{"compound": "YGeTaO6", "space_group": "P312, #149", "system": "-2% biaxial strain parallel to (0001)", "method": "LDA", "remark": "doubtful", "hole mass (harmonic mean over directions) [m_e]": 2.084}
{"compound": "Ba2SiSSe3", "space_group": "P21/m, #11", "method": "HSE06", "remark": "doubtful", "hole mass (harmonic mean over directions) [m_e]": 0.514}